First-principles data

At the r²SCAN level, BaFe2N2 (space group #65) shows a magnetic moment per atom of 0.00 Bohr magnetons per atom.

According to r2SCAN+U, Ca2CuNi2V3O12 (space group #15) has a compression modulus of 107 GPa.

At the Boltzmann equation in r2SCAN, with Pb's mass set to 40 level, PWO-III (temperature: 300, mass of: Pb, mass: 40.0) shows a coherence fraction κ_C/(κ_P + κ_C) at room temperature from r2SCAN BTE calculations with one element's mass modified of 56.35 %, a Γ_4ph/Γ_total of heat-carrying phonons at room temperature (r2SCAN, BTE, mass of one element changed) of 17.5 %, a phonon MFP at 50% κ_L accumulation at room temperature from the r2SCAN BTE with the atomic mass of one element modified of 4.1 nm, a κ_L along a at room temperature (BTE, r2SCAN, one element's mass modified) of 0.82 W/m-K, a κ_l,b (300 K, BTE, r2SCAN, mass substitution on one element) of 1.21 W/m-K and a c-axis lattice thermal conductivity at room temperature from the Boltzmann transport equation in r2SCAN with the atomic mass of one element altered of 1.03 W/m-K.

According to r²SCAN, BaPt5 (space group #191) has a formation energy from the elements of -0.57 eV/atom.

At the r²SCAN level, Ba3GaN3HF (space group #62) shows a calculated band gap of 1.42 eV.

According to r2SCAN+U, Ni2SiO4 (space group Pnma) has a calculated band gap of 3.88 eV.

At the Boltzmann equation in r2SCAN, with Co's mass set to 30 level, ThCoSb (space group #216) (temperature: 300, mass of: Co, mass: 30.0) shows a coherence fraction κ_C/(κ_P + κ_C) at room temperature from r2SCAN BTE calculations with one element's mass modified of 3.00 %, a Γ_4ph/Γ_total of heat-carrying phonons at room temperature (r2SCAN, BTE, mass of one element changed) of 9.0 %, a phonon MFP at 50% κ_L accumulation at room temperature from the r2SCAN BTE with the atomic mass of one element modified of 27.5 nm, a κ_L along a at room temperature (BTE, r2SCAN, one element's mass modified) of 5.60 W/m-K, a κ_l,b (300 K, BTE, r2SCAN, mass substitution on one element) of 5.60 W/m-K and a c-axis lattice thermal conductivity at room temperature from the Boltzmann transport equation in r2SCAN with the atomic mass of one element altered of 5.60 W/m-K.

At the r²SCAN level, NbFeRuAl (space group #129) shows a density ρ of 8.41 g/cc, an energy above the lowest-energy combination of other phases of 28 meV/atom and a cohesion energy of 5.71 eV/atom.

According to r²SCAN, VCr2C2 (space group #63) has a magnetic moment per atom of 0.00 Bohr magnetons per atom.

According to r²SCAN, CaLaAgSeS2 (space group #160) has a formation energy from the elements of -1.81 eV/atom.

According to r²SCAN, RaNbO3 (space group #194) has a compression modulus of 129 GPa.

At the r²SCAN level, GaTi3N2 (10-10) (space group #194) shows a work function of 3.56 eV.